According to r²SCAN, LiMg4Cd4 (P-3m1, #164) has a width of the spectral range with hyperbolic behavior of 0.00 eV, a C*ab of 2, a lightness L* of 93, an a* of 2, a CIE b* of -1 and a lowest of the three principal plasma energies of 6.07 eV. According to r²SCAN's bands fitted to HSE06's (with spin-orbit coupling), Zn3Te2Se (Cc, #9) has a HSE06+SOC band gap of the bands used of 1.99 eV. According to r²SCAN, BeH2 (P42/mnm) has a magnetic moment per atom of 0.0 μB/atom. According to r²SCAN+rVV10, Sn2TeSe (Pmc21) has a sliding barrier ΔE_slide of 7.00 meV/Å² and an interlayer sliding barrier (at the harder gap if there are two) of 7.00 meV/Å².